Calculated properties

zinc-blende ZnSe in F-43m, Li on Zn's site next to a vacancy of Se, charge +1 | DFT-r2SCAN | Se Bader charge averaged over 3 atoms located 3.0 Å from the center of the defect -0.93 e | Zn Bader charge averaged over 3 atoms located 3.7 Å from the center of the defect 0.76 e | Zn Bader charge averaged over 6 atoms located 4.2 Å from the center of the defect 0.80 e | Se Bader charge averaged over 2 atoms located 4.2 Å from the center of the defect -0.79 e | Zn Bader charge averaged over 3 atoms located 4.9 Å from the center of the defect 0.80 e | Se Bader charge averaged over 3 atoms located 5.2 Å from the center of the defect -0.79 e